{"compound": "gaseous HfClBr3", "system": "name: tribromochlorohafnium", "method": "ωB97M-V without VV10//ωB97X-D3(BJ)", "permanent dipole moment [D]": 0.11}
{"compound": "reaction Ir(C2H4)2Cp(g) + 25/2 O3(g) → Ir(s) + 2 C2H4(g) + 5 CO2(g) + 25/2 O2(g) + 5/2 H2O(g)", "method": "ωB97M(2) with measured sublimation enthalpies", "remark": "the same calculation in ωB97M-V missed its lab check", "reaction enthalpy at 298 K [eV]": -49.87}
{"compound": "α-Al2O3", "space_group": "R-3c", "system": "interstitial Rh, net spin 2 μB at charge +1 and 1 μB at charge 0", "method": "DFT-r2SCAN", "remark": "such energies were too low in their lab check", "photon energy of vertical emission on electron capture at charge +1, if radiative [eV]": 0.35, "vertical excitation energy from the defect level to the CBM, initial charge state 0 [eV]": 4.56, "photon energy of vertical emission on hole capture at charge 0, if radiative [eV]": 2.59, "E_abs for hole photoemission to the valence band from q = +1 (vertical) [eV]": 6.80}
{"compound": "atomic C on the Rh(110) surface", "system": "1.6 C atoms/nm², most stable site", "method": "rev-vdW-DF2", "ν_min(C) (lowest of 3 modes, fixed host) [cm^-1]": 386, "median of the three carbon vibration frequencies in the rigid-lattice approximation [cm^-1]": 454, "C local vibrational mode (LVM) frequency, highest of three, host frozen [cm^-1]": 654}
{"compound": "gaseous Hf(NMe2)2(OiPr)⁻", "system": "singlet, anion of: bis(dimethylamido)(isopropoxo)hafnium", "method": "ωB97X-D3(BJ)", "center-to-ligand d_min(Hf–N) [Å]": 2.078, "longest Hf(center)–N(ligand) distance [Å]": 2.088, "hafnium–oxygen distance [Å]": 1.963, "∠N–Hf–N [deg]": 107, "smallest N–Hf–O bond angle [deg]": 112, "θ_max(N–Hf–O) [deg]": 141}
{"compound": "Si0.5Ge0.5(100)-(2×1), with one H on each dimer atom, after adsorbing 0.8 HF per nm²", "system": "1.23 nm² cell", "method": "r2SCAN+rVV10", "remark": "a rebuilt layer, which a real surface needn't reach; from a provisional projection; one random arrangement of the alloy", "initial-state average ICOHP of the back bonds to Si left unbroken, for surface Si that gains 1 added F neighbours [eV]": -5.54, "ICOHP_avg,after of retained Si–Si back bonds for surface Si coordinated by 1 added F [eV]": -5.69}
{"compound": "HF adsorbate on the Si/Ti-terminated Ti5Si3(0001) facet", "method": "RPBE//rev-vdW-DF2", "remark": "the same calculation in rev-vdW-DF2 missed its lab check; the program warned about an electronic state", "Ead (negative = bound) [eV]": -0.26}
{"compound": "clean, distorted cubic TaN(100) surface", "system": "surface Ta atom (bonded to 5 N, and to F of the adsorbate; 0.5 Å below the adsorbate-free surface's top heavy atom; one of 2 alike) beside reacted F2 (split into 2 × F (on Ta)), coverage 0.65 per nm²", "method": "PBEsol ΔSCF on r2SCAN+rVV10 geometries", "remark": "its lab check passed, but had no case like this; the thin slab distorts; the surface is metastable, as it has a lower form; the slab is probably too thin, so it may be 0.4 eV off; its calibration, in a metal, may not carry over; other products may be lower", "BE(Ta 4f7/2) relative to the Fermi edge with single-line experimental calibration [eV]": 24.09}
{"compound": "[In(C2H2O2S)(H2O)4]+ (solvent: water)", "system": "octahedral, singlet, ligand bound by 1 carboxyl O and 1 thiol S; ligand, in any protonation state: thioglycolate", "method": "B3LYP-D4/C-PCM with 12 explicit outer waters", "mean In–O_carboxyl distance [Å]": 2.197, "mean bond length from In to the ligand's thiol S [Å]": 2.505, "mean indium–oxygen distance for inner-sphere water ligands [Å]": 2.227, "number of solute–H···OH₂ hydrogen bonds to the outer waters": 8, "hydrogen-bond number NHB (donor: outer waters, acceptor: solute)": 3}
{"compound": "80-degree asymmetric boundary joining the (5 1 2) and (1 -1 -10) faces of two Os2Al3-type Ru2Al3 grains", "method": "LAK + Landauer transport", "remark": "the same calculation in r2SCAN missed its lab check on pure metals' clean boundaries; a form of nearly equal energy has another resistance", "resistance–area product (RA) [fΩ m²]": 3.55, "average reflection probability R for electrons incident from the (5 1 2) grain [%]": 64.9, "average reflection probability R for electrons incident from the (1 -1 -10) grain [%]": 56.0, "Landauer conductance per unit cross-sectional area [×10¹⁵ S/m²]": 0.1705}
{"compound": "gas-phase dissociative ionization e⁻ + SiMe2(iPr) → SiMe2⁺ + iPr + 2 e⁻", "method": "ωB97M-V//ωB97X-D3(BJ)", "remark": "not checked against measurements", "0 K thermochemical limit for the reaction [eV]": 9.97}
{"compound": "surface reaction SiH2I_ads → SiHI_ads + H_ads on NiSi(111), Ni/Si termination", "method": "harmonic transition-state theory on rev-vdW-DF2", "remark": "this method missed its lab check on barriers", "log10(k1/s⁻¹), forward step, T = 200 °C": 8.4, "log10(k1/s⁻¹), forward step, T = 300 °C": 9.2, "log10(k1/s⁻¹), forward step, T = 400 °C": 9.8, "log10 of the site-normalized backward rate constant in s⁻¹ at unit coverages, 300 °C": 4.7}
{"compound": "oxygen vacancy (V_O) in amorphous indium gallium zinc oxide with In:Ga:Zn = 1:4:1", "system": "174-atom sample no. 1, Fermi level at the conduction band minimum, against ½O2", "method": "DD-PBE0", "remark": "a learned potential made the glass; not checked against measurements; corrected for the glass's own relaxation; a lower path may be missing", "E_form,min + E_mig (long-range), charge +2 [eV]": 5.34}
{"compound": "Σ11 (441)/(-2-25)[1-10] asymmetric tilt grain boundary in fcc Ag", "method": "DFT-r2SCAN", "remark": "a lower structure may exist; may depend on the cell's size", "shortest Ag-Ag contact [Å]": 2.69}
{"compound": "aqueous hydrolysis of the silicon–nitrogen bond by H2O in silicon nitride modeled as the Si(NHSiH3)3-NH2 cluster", "system": "3 further explicit waters, in pure water, associative path", "method": "ωB97M-V/C-PCM//B3LYP-D4", "remark": "this method missed its lab check", "ΔG of the reactant complex vs. separated reactants (25 °C) [kJ mol⁻¹]": 21.1, "first transition-state free energy referenced to the reactants at infinite separation (silicon–oxygen bond formation, 25 °C) [kJ mol⁻¹]": 94.1, "ΔG of the adduct intermediate with respect to the separate reactants at 25 °C [kJ mol⁻¹]": 9.3, "ΔG(separated reactants → product complex) at 25 °C [kJ mol⁻¹]": -25.7}
{"compound": "a-In–Ga–Zn–O with cation ratio In:Ga:Zn = 5:1:3", "system": "O atom (bonded to 3 In and 1 Zn; 2.96 Å from the defect) at interstitial H (charge -1; as a hydroxyl; nearest metals Zn at 2.4 Å, In at 2.5 Å, In at 2.6 Å, In at 2.9 Å and In at 3.1 Å)", "method": "DFT-r2SCAN", "remark": "such values missed their lab check; a learned potential made the glass; it may ionize in a larger cell; metals trap two of the electrons, and in HSE06 such forms are almost never as stable as charge +1; includes a lasting rearrangement of the glass", "C_Q(¹⁷O) [MHz]": -1.64, "quadrupole asymmetry parameter η": 0.26}